DFT results

- cubic AlCo (Pm-3m, no. 221), freestanding 0.78-nm-diameter nanowire oriented along the [100] direction, 12 atoms per repeat, as Al6Co6: GGA-PBEsol (remark: this method missed its lab check on elements' work functions) work function 4.33 eV
- bare a-InGaZnO4, C atom (bonded to 2 H and C, and to O of the surface) of intact adsorbed C2H4, coverage 0.86 per nm²: r²SCAN ΔSCF on r²SCAN+rVV10 geometries (remark: its lab check passed, but had no case like this; one small patch, and a learned potential made the glass; a bond of the surface opens) core-level C 1s binding energy (from the vacuum level of the adsorbate-free surface, calibrated to one measured line) 291.60 eV
- aqueous-phase scission of the Si–Si bond in SiH3-SiH3 (a molecular model of silicon) by H3PO4, 3 further explicit waters, etchant at 1 mol/L, direct path with no adduct: r²SCAN-D4/SMD//B3LYP-D4 (remark: this method missed its lab check; the change with temperature is unreliable) log10 of the Eyring rate per bond in s⁻¹ (80 °C, 1 mol/L of etchant) -7.3, log10 of the Eyring rate per bond in s⁻¹ (160 °C, 1 mol/L of etchant) -5.2
- rutile TiO2, F(O), charge +1, atom: O with 3 Ti at 1.82 to 2.02 Å, 3.9 Å from the defect: r²SCAN Bader charge of O (ground state) -1.14 e, change in the Bader charge of O (from the perfect crystal) 0.03 e